{"formula": "oxygen vacancy with incorporated selenium near the interface of amorphous SiO₂ on amorphous InGaZnO₄, model 2", "case": "1.2 Å into the amorphous InGaZnO4 from interface 1", "xc": "HSE06", "remark": "one site in one model; the defect moves or rebonds away from this site; a nearby site is lower; a lower structure may be missing; not checked against measurements", "detachment energy of selenium as a free atom when the Fermi level lies at the conduction band edge of amorphous InGaZnO₄ [eV]": 3.20}